Calculated properties

## Ag3AuZn (space group No. 15)
DFT-PBEsol results
volume per atom: 16.2 Å³/atom

## Na2MnTeO6 (space group R3), spins alternating (0001) planes
DFT-PBEsol results
volume per atom: 12.1 Å³/atom

## B3P2As (space group No. 25)
DFT-PBEsol results
volume per atom: 12.2 Å³/atom

## RuPd4NiSi3 (space group Amm2)
DFT-PBEsol results
volume per atom: 13.3 Å³/atom